DFT results

Calculations on Si3C (P-4m2) (+0.8% biaxial strain parallel to (001)) with GGA-PBEsol (remark: doubtful) yield a resistivity from phonons at 300 K (in the basal plane) of 47.27 μΩ cm, a resistivity from phonons at 300 K (along c) of 82.95 μΩ cm, an electron-phonon coupling constant λ of 0.185 and an electrons' mean free path at 300 K of 13.09 nm.

With MACE-MPA-0 (machine-learned potential), we obtain for Ga4AlP3As2 (Imm2) a bulk modulus of 80 GPa.